MgCsF3 (Pm-3m), initial space group: Pm-3m; DFT-PBEsol; calculated electronic band gap: 6.9 eV
V2Nb2S5Se3 (Pm); rev-vdW-DF2; mean atomic volume: 19 Å³ per atom
SeO3 (Cmcm); HSE06+BSE; binding energy Eb of the lowest-energy direct exciton: 3.485 eV
Ru3Pt2Ni (C2/m); DFT-PBEsol; lowest optical-branch frequency at the BZ center (negative for an imaginary mode): 107.7 cm^-1
rutile VO2; DFT (r2SCAN); D(E) averaged from about 0.2 eV below to about 0.2 eV above EF: 0.457 states/eV per atom; spin polarization ratio near the Fermi energy: 100 %; maximum spin magnetic moment on a single atom: 0.960 Bohr magnetons
NbHf2LuO8 (I-4m2); DFT (r2SCAN); calculated min. direct gap: 2.925 eV
AlPtLi2 (F-43m); DFT (LDA); calculated electronic band gap: 0.0 eV
Ni2TiSi6 (Immm), biaxially strained by -2% in the (010) plane; DFT-PBEsol; mean atomic volume: 14 Å³ per atom
BiInSnTe4, sheet; DFT-PBEsol (remark: doubtful); ionization energy: 5.1 eV
CrSO4 (C2/c); DFT-PBEsol; enthalpy of formation: -1.4 eV atom⁻¹
Ga3AlPBi3 (Pmm2); WC; calculated electronic band gap: 0.0 eV
IrMn5 (Amm2); r²SCAN-L; D(E) averaged from about 0.2 eV below to about 0.2 eV above EF: 1.191 states/eV per atom